First-principles data

Crystal & Space group & Case & Functional & Remark & Result \\
\hline
reaction NiCp(NO)* → Ni(NO)* + (Cp)* on Ni/Si-terminated NiSi(111) precovered with 2.6 N(CH3)2 per nm² & - & in-plane cell area 1.16 nm² & harmonic transition-state theory on r²SCAN+rVV10//rev-vdW-DF2 & the same calculation in rev-vdW-DF2 missed its lab check on clean surfaces' barriers; the layer rearranges into a higher form than its reference, and a lower one may exist; an adsorbed state may be short-lived; the path may rise further; only an estimate, as no saddle converged; may be too fast, as any rise to the separated fragments isn't counted & log10 of the rate constant of the forward reaction in s⁻¹ at 200 °C -5.4; log10 of the rate constant of the forward reaction in s⁻¹ at 300 °C -2.3; log10 of the rate constant of the forward reaction in s⁻¹ at 400 °C -0.1 \\
clean TiN(100) & - & Si atom (in C4H12NSi; bonded to 2 H and N, and to N of the surface) of the adsorbed product of the step SiH2(NHtBu)2 → SiH2(NHtBu)* + NHtBu*, adsorbed at an areal density of 0.86/nm² & r²SCAN+rVV10 & the program warned about the relaxation's electronic state; the product may have lower forms & shortest Si–H bond length 1.49 Å; largest bond length d(Si–H) 1.52 Å; Si–N bond length 1.76 Å; distance from adsorbate Si to the bonded surface N atom 1.71 Å; height z (z = 0 at the top heavy atom of the adsorbate-free surface) 1.9 Å \\
hafnon (HfSiO4) & - & complex of nitrogen at the oxygen position and nitrogen at the oxygen position (N_O–N_O), charge +1, spin 1/2, about C1 symmetry, nucleus: Hf with 6 O at 2.04 to 2.40 Å and 2 N at 2.14 to 2.25 Å, 2.14 Å from the atom with the most spin & DD-PBE0 on HSE06 geometries & a lower, rearranged state exists & net unpaired spin inside the atomic Voronoi polyhedron 0.007 electrons \\
hydroxylated α-cristobalite SiO2(101) (single silanols, 4.9 OH/nm²) & - & reaction O-SnCl3* + H2O → O-SnCl2(OH)* + HCl (co-reactant's ligand exchange; following O-H* + SnCl4 → O-SnCl3* + HCl; the grafted Sn is bonded to one O of the surface), in-plane supercell area of 1.63 nm² & HSE06-D3(BJ)//r²SCAN+rVV10 with a CCSD(T) cluster correction & not checked against measurements & adsorption energy E_ads of the reactant (negative = exothermic) -1.00 eV; ΔE from infinitely separated reactants to infinitely separated products 0.31 eV; reaction energy ΔEr before product desorption, referenced to the separated reactants -0.10 eV; energy of desorption of the volatile reaction product 0.41 eV \\
hydroxylated monoclinic ZrO2(001), with 7.5 bridging OH per nm² & - & band of the bend of OH bonded to two Zr (mixed with the antisymmetric Zr-O stretch of OH bonded to two Zr; the 4th highest in wavenumber of 4 such; one mode per cell) at the reacting site after the step O-H* + HfCl4 → O-HfCl3* + HCl, 1.1 nm² cell & r²SCAN+rVV10 & such values missed their lab check in r2SCAN+rVV10; the product may have lower forms; less sure, as it couples to atoms that were held & harmonic frequency 421 cm⁻¹ \\
Si–C bond scission in Si(OH)2F–CH3 (low-k SiCOH cluster model) by HF together with H3O⁺ in water & - & associative route in 1 M pre-associated etchant with 3 extra explicit solvent waters & r²SCAN-D4/SMD//B3LYP-D4 & this method missed its lab check & complexation free energy at 25 °C (reactant complex minus separated reactants) 22.0 kJ mol⁻¹; G_rel of the Si–F bond-forming, H-transfer transition state TS1 (25 °C, zero at separated reactants) 54.9 kJ mol⁻¹; G(adduct intermediate) − G(separated reactants) at 25 °C 38.6 kJ mol⁻¹; Gibbs energy of the Si–C cleavage/H-transfer transition state (TS2) at 25 °C measured from the reactants at infinite separation 135.9 kJ mol⁻¹; G(product complex) − G(separated reactants) at 25 °C -80.1 kJ mol⁻¹ \\
Cu interstitial near the amorphous Al2O3/amorphous InGaZn4O7 interface & - & 1.8 Å into the amorphous Al2O3 from interface 1, bonded to 4 O at charge +3, bonded to 4 O at charge +1, Fermi level at the VBM of amorphous InGaZn4O7, against fcc Cu & HISS & one site in one model; not converged with the cell's size; a hybrid's energy for a metal is a doubtful reference; not checked against measurements & defect formation energy in charge state +3 -5.14 eV; defect formation energy in charge state +2 -4.64 eV \\
the aqueous cleavage of the Si-N bond of SiH(OH)2-NHSiH3 (a cluster model of silicon nitride) by OH⁻ with N(CH3)4⁺ & - & 3 further explicit waters, etchant at 1 mol/L, its parts already together, associative path & r²SCAN-D4/SMD//B3LYP-D4 & this method missed its lab check; ωB97M-V's Si-N barriers are far below those from measured etch rates & Δ‡G at 25 °C (greatest increase from the reactants or any preceding local minimum) 54.6 kJ mol⁻¹; common logarithm of the transition-state theory (TST) rate per bond per second with 1 molar pre-associated etchant at 25 °C 3.2 \\
bare Cu(100) & - & N atom (bonded to N and O, and to Cu of the surface) of intact adsorbed N2O, coverage 0.99 per nm² & RPBE ΔSCF on r²SCAN+rVV10 geometries & not checked against measurements; at best metastable, as a reacted form is lower & core-level N 1s binding-energy shift (relative to N bonded to N and O in gaseous N2O, after adding the adsorbate-free surface's work function) -8.04 eV \\
bare Nb(110) following bromine adsorption, 9.8 × 10¹⁴ cm⁻² Br added & - & removal of one surface atom as Nb(g), surface area of 0.92 nm² per cell & rev-vdW-DF2//r²SCAN+rVV10 & not checked against measurements; an upper bound & ΔE_removal at the most favorable site found, with any ligands drawn from the surface 6.99 eV \\
orthorhombic Si2CN4 & Aea2 & molybdenum interstitial defect (Mo_i) & r²SCAN with HSE06 band edges & a lower state may be missing; less sure for a partly filled d or f shell; an unsure finite-size correction; the host's gap may be too narrow & (2+/3+) triple donor level above the valence band 0.82 eV; (2+/3+) triple donor level below the conduction band 4.95 eV; (+/2+) double donor level above the valence band 1.28 eV; (+/2+) double donor level below the conduction band 4.49 eV \\
a-Ga2O3 & - & Ga atom (with a share of the trapped electrons; neighbours O at 1.87, 1.91, 1.96 and 1.99 Å; nearest metal Ga at 2.64 Å; 1.67 Å from the defect) at an O vacancy (charge 0; the missing O was bonded to 3 Ga; nearest metals Ga at 1.7 Å, Ga at 1.7 Å, Ga at 2.1 Å, Ga at 3.1 Å and Ga at 3.2 Å) & r²SCAN ΔSCF & not checked against measurements; a learned potential made the glass & ΔBE(Ga 2p) relative to the Ga mean in the defect-free film -0.86 eV \\
wurtzite AlN with Ca on 8.33% of the cation sites and Hf on 8.33% of the cation sites & - & (0001) film at +3% biaxial strain, one quasi-random Al40Ca4Hf4N48 cell, uniform polarization reversal through the layered hexagonal structure & PBEsol & not checked against measurements & barrier height for polarization switching 143.4 meV per formula unit; total energy change on polarization reversal with the dopant configuration frozen 9.4 meV per formula unit; switched charge density along c divided by two (Ps) 103.4 μC cm⁻² \\
gas-phase reaction Hf(CH3O)(MeCp)2(CH3) + HOSiH2OSiH2OH → Hf(OSiH2OSiH2OH)(CH3O)(MeCp)2 + CH4 & - & path: direct proton transfer from the second OH; second reactant: a molecular model of a pair of neighbouring silanols; surface modeled: silica & PBE0-D3(BJ)//ωB97X-D3(BJ) & not checked against measurements & ΔH‡(298 K) relative to separated reactants on the singlet surface -4.8 kJ mol⁻¹ \\
fluorinated wurtzite-phase ZnO(10-10) carrying 11.9 F/nm² & - & Cl atom (bonded to Hf; Cl-Hf 2.41 Å) of intact adsorbed HfCl4, adsorbed at an areal density of 0.75/nm² & HSE06 ΔSCF on r²SCAN+rVV10 geometries & not checked against measurements; the surface is metastable, as it has a lower form; at best metastable, as a reacted form is lower; a bond of the surface opens & EB(Cl 2p3/2) − EB(Cl 2p3/2, Cl bonded to Hf in HfCl4 gas) -0.38 eV \\
an antiparallel bilayer of MgBr2 on ZrSe2 in AbC CbA stacking & - & sites lettered from the bottom, anions in capitals, strained to a common lattice & LDA & not checked against measurements & energy measured from that of the AbC AcB stacking sequence 55.56 meV per unit cell; vertical separation between the closest atomic planes of neighboring layers 3.650 Å; electrostatic potential of the top vacuum region relative to the bottom one 153.1 mV \\